Relaxed structures from a DFT study of an ordered alloy with Si on 1 of 8 In sites in InP (F-43m); neutral In7SiP8 cell of symmetry F-43m, in tension along [111]

They can include metastable forms, forms that only their symmetry keeps from distorting, and reference structures, such as a clean host or a free molecule. Many lattices were held, and may come from another functional.

The crystal with its guest (In7SiP8), relaxed in r2SCAN with its tensile strain held at 1% and its other strains free:
{"group": "R3m", "cell": {"a": 8.25, "c": 20.474}, "sites": [["In", "3a", 0, 0, 0.4998], ["In", "9b", 0, 0.5, 0.9995], ["In", "9b", 0.0015, 0.5007, 0.4996], ["P", "3a", 0, 0, 0.3756], ["P", "3a", 0, 0, 0.8843], ["P", "9b", 0.0001, 0.5001, 0.8752], ["P", "9b", 0.1784, 0.3569, 0.7058], ["Si", "3a", 0, 0, 0.9997]]}

The crystal with its guest (In7SiP8), relaxed in r2SCAN with its tensile strain held at 2.5% and its other strains free:
{"group": "R3m", "cell": {"a": 8.213, "c": 20.778}, "sites": [["In", "3a", 0, 0, 0.5002], ["In", "9b", 0.1672, 0.3345, 0.3347], ["In", "9b", 0.1681, 0.3362, 0.8342], ["P", "3a", 0, 0, 0.1148], ["P", "3a", 0, 0, 0.6235], ["P", "9b", 0.0234, 0.5117, 0.627], ["P", "9b", 0.167, 0.334, 0.4578], ["Si", "3a", 0, 0, 0.0004]]}

The crystal with its guest (In7SiP8), relaxed in r2SCAN with its tensile strain held at 5% and its other strains free:
{"group": "R3m", "cell": {"a": 8.159, "c": 21.285}, "sites": [["In", "3a", 0, 0, 0.5007], ["In", "9b", 0.1678, 0.3356, 0.336], ["In", "9b", 0.169, 0.3381, 0.8346], ["P", "3a", 0, 0, 0.1136], ["P", "3a", 0, 0, 0.6227], ["P", "9b", 0.023, 0.5115, 0.6264], ["P", "9b", 0.1672, 0.3344, 0.4573], ["Si", "3a", 0, 0, 0.0001]]}

The crystal with its guest (In7SiP8), relaxed in r2SCAN with its tensile strain held at 7.5% and its other strains free:
{"group": "R3m", "cell": {"a": 8.115, "c": 21.792}, "sites": [["In", "3a", 0, 0, 0.5013], ["In", "9b", 0.1682, 0.3364, 0.3371], ["In", "9b", 0.1699, 0.3399, 0.8348], ["P", "3a", 0, 0, 0.1124], ["P", "3a", 0, 0, 0.6224], ["P", "9b", 0.0224, 0.5112, 0.6259], ["P", "9b", 0.1673, 0.3347, 0.4571], ["Si", "3a", 0, 0, 0.9993]]}

The crystal with its guest (In7SiP8), relaxed in r2SCAN with its tensile strain held at 10% and its other strains free:
{"group": "R3m", "cell": {"a": 8.081, "c": 22.299}, "sites": [["In", "3a", 0, 0, 0.5016], ["In", "9b", 0.1684, 0.3369, 0.3378], ["In", "9b", 0.1705, 0.341, 0.8346], ["P", "3a", 0, 0, 0.1124], ["P", "3a", 0, 0, 0.6221], ["P", "9b", 0.0222, 0.5111, 0.6258], ["P", "9b", 0.1673, 0.3346, 0.4568], ["Si", "3a", 0, 0, 0.9988]]}

The crystal with its guest (In7SiP8), relaxed in r2SCAN with its tensile strain held at 12.5% and its other strains free:
{"group": "R3m", "cell": {"a": 8.058, "c": 22.805}, "sites": [["In", "3a", 0, 0, 0.5017], ["In", "9b", 0.1687, 0.3373, 0.3381], ["In", "9b", 0.1704, 0.3407, 0.8343], ["P", "3a", 0, 0, 0.1133], ["P", "3a", 0, 0, 0.6221], ["P", "9b", 0.022, 0.511, 0.626], ["P", "9b", 0.1672, 0.3344, 0.4565], ["Si", "3a", 0, 0, 0.9982]]}

The crystal with its guest (In7SiP8), relaxed in r2SCAN with its tensile strain held at 15% and its other strains free:
{"group": "R3m", "cell": {"a": 8.043, "c": 23.312}, "sites": [["In", "3a", 0, 0, 0.5013], ["In", "9b", 0.169, 0.338, 0.3382], ["In", "9b", 0.1698, 0.3396, 0.8337], ["P", "3a", 0, 0, 0.1151], ["P", "3a", 0, 0, 0.6221], ["P", "9b", 0.022, 0.511, 0.6266], ["P", "9b", 0.1672, 0.3343, 0.4562], ["Si", "3a", 0, 0, 0.9975]]}

The crystal with its guest (In7SiP8), relaxed in r2SCAN with its tensile strain held at 17.5% and its other strains free:
{"group": "R3m", "cell": {"a": 8.037, "c": 23.819}, "sites": [["In", "3a", 0, 0, 0.4996], ["In", "9b", 0.0045, 0.5022, 0.5004], ["In", "9b", 0.0056, 0.5028, 0.9953], ["P", "3a", 0, 0, 0.3776], ["P", "3a", 0, 0, 0.882], ["P", "9b", 0.0008, 0.5004, 0.8775], ["P", "9b", 0.1778, 0.3555, 0.706], ["Si", "3a", 0, 0, 0.0034]]}

The crystal with its guest (In7SiP8), relaxed in r2SCAN with its tensile strain held at 20% and its other strains free:
{"group": "R3m", "cell": {"a": 8.041, "c": 24.326}, "sites": [["In", "3a", 0, 0, 0.4983], ["In", "9b", 0.1674, 0.3349, 0.8321], ["In", "9b", 0.1701, 0.3401, 0.3376], ["P", "3a", 0, 0, 0.1228], ["P", "3a", 0, 0, 0.6224], ["P", "9b", 0.0227, 0.5113, 0.6285], ["P", "9b", 0.1673, 0.3345, 0.4553], ["Si", "3a", 0, 0, 0.9957]]}

The crystal with its guest (In7SiP8), relaxed in r2SCAN with its tensile strain held at 22.5% and its other strains free:
{"group": "R3m", "cell": {"a": 8.041, "c": 24.832}, "sites": [["In", "3a", 0, 0, 0.4787], ["In", "9b", 0.0009, 0.5005, 0.5031], ["In", "9b", 0.1729, 0.3458, 0.3382], ["P", "3a", 0, 0, 0.1331], ["P", "3a", 0, 0, 0.6254], ["P", "9b", 0.0216, 0.5108, 0.6286], ["P", "9b", 0.1736, 0.3472, 0.4537], ["Si", "3a", 0, 0, 0.9917]]}

The crystal with its guest (In7SiP8), relaxed in r2SCAN with its tensile strain held at 17.5% and its other strains free:
{"group": "R3m", "cell": {"a": 8.037, "c": 23.819}, "sites": [["In", "3a", 0, 0, 0.5026], ["In", "9b", 0.0018, 0.5009, 0.498], ["In", "9b", 0.0073, 0.5037, 0.996], ["P", "3a", 0, 0, 0.379], ["P", "3a", 0, 0, 0.875], ["P", "9b", 0.0037, 0.5019, 0.8779], ["P", "9b", 0.1776, 0.3553, 0.7074], ["Si", "3a", 0, 0, 0.0057]]}

The crystal with its guest (In7SiP8), relaxed in r2SCAN with its tensile strain held at 16.25% and its other strains free:
{"group": "R3m", "cell": {"a": 8.041, "c": 23.566}, "sites": [["In", "3a", 0, 0, 0.4984], ["In", "9b", 0.1683, 0.3365, 0.8355], ["In", "9b", 0.17, 0.3399, 0.3376], ["P", "3a", 0, 0, 0.1227], ["P", "3a", 0, 0, 0.6211], ["P", "9b", 0.0217, 0.5108, 0.6256], ["P", "9b", 0.1683, 0.3367, 0.4557], ["Si", "3a", 0, 0, 0.9947]]}

The crystal with its guest (In7SiP8), relaxed in r2SCAN with its tensile strain held at 15.62% and its other strains free:
{"group": "R3m", "cell": {"a": 8.042, "c": 23.438}, "sites": [["In", "3a", 0, 0, 0.5003], ["In", "9b", 0.0045, 0.5022, 0.4987], ["In", "9b", 0.0059, 0.503, 0.9955], ["P", "3a", 0, 0, 0.3785], ["P", "3a", 0, 0, 0.8805], ["P", "9b", 0.0023, 0.5011, 0.8775], ["P", "9b", 0.1776, 0.3552, 0.7073], ["Si", "3a", 0, 0, 0.004]]}

The crystal with its guest (In7SiP8), relaxed in PBEsol with its tensile strain held at 1% and its other strains free:
{"group": "R3m", "cell": {"a": 8.211, "c": 20.383}, "sites": [["In", "3a", 0, 0, 0.4998], ["In", "9b", 0.0014, 0.5007, 0.4995], ["In", "9b", 0.1667, 0.3334, 0.3329], ["P", "3a", 0, 0, 0.3756], ["P", "3a", 0, 0, 0.8841], ["P", "9b", 0.0001, 0.5, 0.8753], ["P", "9b", 0.1782, 0.3563, 0.7059], ["Si", "3a", 0, 0, 0.9997]]}

The crystal with its guest (In7SiP8), relaxed in PBEsol with its tensile strain held at 2.5% and its other strains free:
{"group": "R3m", "cell": {"a": 8.174, "c": 20.685}, "sites": [["In", "3a", 0, 0, 0.4997], ["In", "9b", 0.001, 0.5005, 0.9986], ["In", "9b", 0.0027, 0.5013, 0.4991], ["P", "3a", 0, 0, 0.3765], ["P", "3a", 0, 0, 0.8851], ["P", "9b", 0.0006, 0.5003, 0.8756], ["P", "9b", 0.178, 0.356, 0.7064], ["Si", "3a", 0, 0, 0.9995]]}

The crystal with its guest (In7SiP8), relaxed in PBEsol with its tensile strain held at 5% and its other strains free:
{"group": "R3m", "cell": {"a": 8.12, "c": 21.19}, "sites": [["In", "3a", 0, 0, 0.4994], ["In", "9b", 0.0023, 0.5012, 0.9973], ["In", "9b", 0.0048, 0.5024, 0.4985], ["P", "3a", 0, 0, 0.3775], ["P", "3a", 0, 0, 0.8865], ["P", "9b", 0.0013, 0.5007, 0.876], ["P", "9b", 0.1778, 0.3556, 0.7071], ["Si", "3a", 0, 0, 0.9998]]}

The crystal with its guest (In7SiP8), relaxed in PBEsol with its tensile strain held at 7.5% and its other strains free:
{"group": "R3m", "cell": {"a": 8.074, "c": 21.694}, "sites": [["In", "3a", 0, 0, 0.4988], ["In", "9b", 0.0031, 0.5015, 0.9963], ["In", "9b", 0.0062, 0.5031, 0.4984], ["P", "3a", 0, 0, 0.3779], ["P", "3a", 0, 0, 0.8872], ["P", "9b", 0.0014, 0.5007, 0.8764], ["P", "9b", 0.1776, 0.3552, 0.7076], ["Si", "3a", 0, 0, 0.0001]]}

The crystal with its guest (In7SiP8), relaxed in PBEsol with its tensile strain held at 10% and its other strains free:
{"group": "R3m", "cell": {"a": 8.036, "c": 22.199}, "sites": [["In", "3a", 0, 0, 0.498], ["In", "9b", 0.0033, 0.5016, 0.9955], ["In", "9b", 0.0073, 0.5036, 0.4984], ["P", "3a", 0, 0, 0.3779], ["P", "3a", 0, 0, 0.888], ["P", "9b", 0.0013, 0.5006, 0.8767], ["P", "9b", 0.1774, 0.3548, 0.7079], ["Si", "3a", 0, 0, 0.0008]]}

The crystal with its guest (In7SiP8), relaxed in PBEsol with its tensile strain held at 12.5% and its other strains free:
{"group": "R3m", "cell": {"a": 8.009, "c": 22.703}, "sites": [["In", "3a", 0, 0, 0.4976], ["In", "9b", 0.0036, 0.5018, 0.9949], ["In", "9b", 0.0079, 0.5039, 0.4988], ["P", "3a", 0, 0, 0.3779], ["P", "3a", 0, 0, 0.8883], ["P", "9b", 0.001, 0.5005, 0.8768], ["P", "9b", 0.1771, 0.3543, 0.7077], ["Si", "3a", 0, 0, 0.0016]]}

The crystal with its guest (In7SiP8), relaxed in PBEsol with its tensile strain held at 15% and its other strains free:
{"group": "R3m", "cell": {"a": 7.993, "c": 23.208}, "sites": [["In", "3a", 0, 0, 0.5022], ["In", "9b", 0.1687, 0.3374, 0.3387], ["In", "9b", 0.1704, 0.3409, 0.8338], ["P", "3a", 0, 0, 0.1124], ["P", "3a", 0, 0, 0.6221], ["P", "9b", 0.0209, 0.5105, 0.6262], ["P", "9b", 0.1669, 0.3339, 0.4563], ["Si", "3a", 0, 0, 0.9982]]}

The crystal with its guest (In7SiP8), relaxed in PBEsol with its tensile strain held at 17.5% and its other strains free:
{"group": "R3m", "cell": {"a": 7.983, "c": 23.712}, "sites": [["In", "3a", 0, 0, 0.4981], ["In", "9b", 0.0047, 0.5023, 0.9946], ["In", "9b", 0.0066, 0.5033, 0.5008], ["P", "3a", 0, 0, 0.3775], ["P", "3a", 0, 0, 0.8867], ["P", "9b", 0.1667, 0.3335, 0.2106], ["P", "9b", 0.1773, 0.3547, 0.7059], ["Si", "3a", 0, 0, 0.0018]]}

The crystal with its guest (In7SiP8), relaxed in PBEsol with its tensile strain held at 20% and its other strains free:
{"group": "R3m", "cell": {"a": 7.995, "c": 24.217}, "sites": [["In", "3a", 0, 0, 0.488], ["In", "9b", 0.0047, 0.5024, 0.5121], ["In", "9b", 0.1673, 0.3346, 0.3261], ["P", "3a", 0, 0, 0.372], ["P", "3a", 0, 0, 0.8958], ["P", "9b", 0.1747, 0.3495, 0.2111], ["P", "9b", 0.1788, 0.3577, 0.6999], ["Si", "3a", 0, 0, 0.9967]]}

The crystal with its guest (In7SiP8), relaxed in PBEsol with its tensile strain held at 18.75% and its other strains free:
{"group": "R3m", "cell": {"a": 7.984, "c": 23.965}, "sites": [["In", "3a", 0, 0, 0.5051], ["In", "9b", 0.1678, 0.3357, 0.3397], ["In", "9b", 0.1707, 0.3414, 0.8277], ["P", "3a", 0, 0, 0.1067], ["P", "3a", 0, 0, 0.6251], ["P", "9b", 0.0055, 0.5027, 0.1224], ["P", "9b", 0.0228, 0.5114, 0.6307], ["Si", "3a", 0, 0, 0.0014]]}

The crystal with its guest (In7SiP8), relaxed in PBEsol with its tensile strain held at 18.12% and its other strains free:
{"group": "R3m", "cell": {"a": 7.986, "c": 23.838}, "sites": [["In", "3a", 0, 0, 0.4981], ["In", "9b", 0.0048, 0.5024, 0.9946], ["In", "9b", 0.0062, 0.5031, 0.5015], ["P", "3a", 0, 0, 0.3771], ["P", "3a", 0, 0, 0.8865], ["P", "9b", 0.167, 0.3339, 0.2108], ["P", "9b", 0.1775, 0.3549, 0.7054], ["Si", "3a", 0, 0, 0.0016]]}

The crystal with its guest (In7SiP8), relaxed in PBEsol with its tensile strain held at 17.5% and its other strains free:
{"group": "R3m", "cell": {"a": 7.983, "c": 23.712}, "sites": [["In", "3a", 0, 0, 0.5042], ["In", "9b", 0.1682, 0.3364, 0.3393], ["In", "9b", 0.1707, 0.3413, 0.8302], ["P", "3a", 0, 0, 0.1087], ["P", "3a", 0, 0, 0.6239], ["P", "9b", 0.0032, 0.5016, 0.1227], ["P", "9b", 0.0221, 0.5111, 0.6289], ["Si", "3a", 0, 0, 0.0001]]}

The crystal with its guest (In7SiP8), relaxed in PBEsol with its tensile strain held at 16.25% and its other strains free:
{"group": "R3m", "cell": {"a": 7.986, "c": 23.46}, "sites": [["In", "3a", 0, 0, 0.4969], ["In", "9b", 0.0037, 0.5018, 0.9944], ["In", "9b", 0.0077, 0.5039, 0.5011], ["P", "3a", 0, 0, 0.3771], ["P", "3a", 0, 0, 0.8893], ["P", "9b", 0.1672, 0.3343, 0.2105], ["P", "9b", 0.1774, 0.3548, 0.706], ["Si", "3a", 0, 0, 0.0009]]}

The crystal with its guest (In7SiP8), relaxed in PBEsol with its tensile strain held at 17.81% and its other strains free:
{"group": "R3m", "cell": {"a": 7.982, "c": 23.775}, "sites": [["In", "3a", 0, 0, 0.4953], ["In", "9b", 0.0028, 0.5014, 0.9939], ["In", "9b", 0.008, 0.504, 0.5038], ["P", "3a", 0, 0, 0.3759], ["P", "3a", 0, 0, 0.892], ["P", "9b", 0.1686, 0.3373, 0.2107], ["P", "9b", 0.1778, 0.3555, 0.7041], ["Si", "3a", 0, 0, 0.9996]]}

The crystal with its guest (In7SiP8), relaxed in PBEsol with its tensile strain held at 18.44% and its other strains free:
{"group": "R3m", "cell": {"a": 7.986, "c": 23.902}, "sites": [["In", "3a", 0, 0, 0.4994], ["In", "9b", 0.1689, 0.3377, 0.8338], ["In", "9b", 0.1699, 0.3398, 0.3382], ["P", "3a", 0, 0, 0.1186], ["P", "3a", 0, 0, 0.6219], ["P", "9b", 0.0212, 0.5106, 0.627], ["P", "9b", 0.1678, 0.3355, 0.4556], ["Si", "3a", 0, 0, 0.9966]]}

The crystal with its guest (In7SiP8), relaxed in PBEsol with its tensile strain held at 18.44% and its other strains free:
{"group": "R3m", "cell": {"a": 7.983, "c": 23.902}, "sites": [["In", "3a", 0, 0, 0.4937], ["In", "9b", 0.0019, 0.501, 0.9936], ["In", "9b", 0.0075, 0.5038, 0.5056], ["P", "3a", 0, 0, 0.3751], ["P", "3a", 0, 0, 0.8932], ["P", "9b", 0.17, 0.34, 0.2107], ["P", "9b", 0.178, 0.3561, 0.7031], ["Si", "3a", 0, 0, 0.9989]]}

The crystal with its guest (In7SiP8), relaxed in PBEsol with its tensile strain held at 18.12% and its other strains free:
{"group": "R3m", "cell": {"a": 7.982, "c": 23.838}, "sites": [["In", "3a", 0, 0, 0.4945], ["In", "9b", 0.0023, 0.5011, 0.9937], ["In", "9b", 0.0078, 0.5039, 0.5047], ["P", "3a", 0, 0, 0.3755], ["P", "3a", 0, 0, 0.8926], ["P", "9b", 0.1693, 0.3386, 0.2107], ["P", "9b", 0.1779, 0.3558, 0.7036], ["Si", "3a", 0, 0, 0.9992]]}

The crystal with its guest (In7SiP8), relaxed in RPBE with its tensile strain held at 1% and its other strains free:
{"group": "R3m", "cell": {"a": 8.41, "c": 20.865}, "sites": [["In", "3a", 0, 0, 0.5002], ["In", "9b", 0.1669, 0.3339, 0.8335], ["In", "9b", 0.167, 0.3339, 0.3339], ["P", "3a", 0, 0, 0.1156], ["P", "3a", 0, 0, 0.6244], ["P", "9b", 0.0002, 0.5001, 0.1248], ["P", "9b", 0.0241, 0.5121, 0.6276], ["Si", "3a", 0, 0, 0.0002]]}

The crystal with its guest (In7SiP8), relaxed in RPBE with its tensile strain held at 2.5% and its other strains free:
{"group": "R3m", "cell": {"a": 8.376, "c": 21.175}, "sites": [["In", "3a", 0, 0, 0.5004], ["In", "9b", 0.1674, 0.3347, 0.3347], ["In", "9b", 0.1675, 0.3349, 0.8338], ["P", "3a", 0, 0, 0.1149], ["P", "3a", 0, 0, 0.6237], ["P", "9b", 0.024, 0.512, 0.6271], ["P", "9b", 0.1667, 0.3334, 0.4578], ["Si", "3a", 0, 0, 0.0004]]}

The crystal with its guest (In7SiP8), relaxed in RPBE with its tensile strain held at 5% and its other strains free:
{"group": "R3m", "cell": {"a": 8.328, "c": 21.692}, "sites": [["In", "3a", 0, 0, 0.5006], ["In", "9b", 0.168, 0.3359, 0.3358], ["In", "9b", 0.1683, 0.3366, 0.8342], ["P", "3a", 0, 0, 0.1139], ["P", "3a", 0, 0, 0.623], ["P", "9b", 0.024, 0.512, 0.6267], ["P", "9b", 0.167, 0.3339, 0.4574], ["Si", "3a", 0, 0, 0.0001]]}

The crystal with its guest (In7SiP8), relaxed in RPBE with its tensile strain held at 7.5% and its other strains free:
{"group": "R3m", "cell": {"a": 8.289, "c": 22.208}, "sites": [["In", "3a", 0, 0, 0.501], ["In", "9b", 0.1683, 0.3366, 0.3367], ["In", "9b", 0.1687, 0.3374, 0.8341], ["P", "3a", 0, 0, 0.1137], ["P", "3a", 0, 0, 0.6226], ["P", "9b", 0.0241, 0.512, 0.6264], ["P", "9b", 0.1669, 0.3339, 0.4571], ["Si", "3a", 0, 0, 0.9998]]}

The crystal with its guest (In7SiP8), relaxed in RPBE with its tensile strain held at 10% and its other strains free:
{"group": "R3m", "cell": {"a": 8.257, "c": 22.725}, "sites": [["In", "3a", 0, 0, 0.5013], ["In", "9b", 0.1686, 0.3371, 0.3373], ["In", "9b", 0.1691, 0.3382, 0.8339], ["P", "3a", 0, 0, 0.1137], ["P", "3a", 0, 0, 0.6225], ["P", "9b", 0.0239, 0.5119, 0.6265], ["P", "9b", 0.167, 0.3339, 0.4569], ["Si", "3a", 0, 0, 0.9991]]}

The crystal with its guest (In7SiP8), relaxed in RPBE with its tensile strain held at 12.5% and its other strains free:
{"group": "R3m", "cell": {"a": 8.236, "c": 23.241}, "sites": [["In", "3a", 0, 0, 0.4989], ["In", "9b", 0.0044, 0.5022, 0.9958], ["In", "9b", 0.0048, 0.5024, 0.5], ["P", "3a", 0, 0, 0.3775], ["P", "3a", 0, 0, 0.8853], ["P", "9b", 0.0004, 0.5002, 0.8767], ["P", "9b", 0.1786, 0.3573, 0.7064], ["Si", "3a", 0, 0, 0.0014]]}

The crystal with its guest (In7SiP8), relaxed in RPBE with its tensile strain held at 15% and its other strains free:
{"group": "R3m", "cell": {"a": 8.225, "c": 23.758}, "sites": [["In", "3a", 0, 0, 0.5005], ["In", "9b", 0.1687, 0.3374, 0.8324], ["In", "9b", 0.1692, 0.3384, 0.3376], ["P", "3a", 0, 0, 0.1164], ["P", "3a", 0, 0, 0.6228], ["P", "9b", 0.0243, 0.5121, 0.6277], ["P", "9b", 0.1668, 0.3336, 0.4564], ["Si", "3a", 0, 0, 0.9981]]}

The crystal with its guest (In7SiP8), relaxed in RPBE with its tensile strain held at 17.5% and its other strains free:
{"group": "R3m", "cell": {"a": 8.225, "c": 24.274}, "sites": [["In", "3a", 0, 0, 0.4995], ["In", "9b", 0.168, 0.336, 0.8311], ["In", "9b", 0.1696, 0.3392, 0.3374], ["P", "3a", 0, 0, 0.1188], ["P", "3a", 0, 0, 0.6232], ["P", "9b", 0.0249, 0.5124, 0.629], ["P", "9b", 0.1667, 0.3333, 0.4561], ["Si", "3a", 0, 0, 0.9977]]}

The crystal with its guest (In7SiP8), relaxed in RPBE with its tensile strain held at 20% and its other strains free:
{"group": "R3m", "cell": {"a": 8.25, "c": 24.791}, "sites": [["In", "3a", 0, 0, 0.5296], ["In", "9b", 0.01, 0.505, 0.0104], ["In", "9b", 0.0164, 0.5082, 0.4653], ["P", "3a", 0, 0, 0.104], ["P", "3a", 0, 0, 0.6431], ["P", "9b", 0.0301, 0.5151, 0.6402], ["P", "9b", 0.0389, 0.5194, 0.1225], ["Si", "3a", 0, 0, 0.0081]]}

The crystal with its guest (In7SiP8), relaxed in RPBE with its tensile strain held at 16.25% and its other strains free:
{"group": "R3m", "cell": {"a": 8.224, "c": 24.016}, "sites": [["In", "3a", 0, 0, 0.4999], ["In", "9b", 0.1684, 0.3369, 0.8317], ["In", "9b", 0.1694, 0.3389, 0.3376], ["P", "3a", 0, 0, 0.1173], ["P", "3a", 0, 0, 0.623], ["P", "9b", 0.0246, 0.5123, 0.6285], ["P", "9b", 0.1668, 0.3335, 0.4562], ["Si", "3a", 0, 0, 0.998]]}
